Calculated properties

zinc blende boron phosphide, interstitial tungsten atom by DD-RSH-CAM -> d<sub>min</sub>(W–B), q = +2 2.07 Å, d<sub>min</sub>(W–B), q = +1 2.05 Å, d<sub>min</sub>(W–B), q = 0 2.07 Å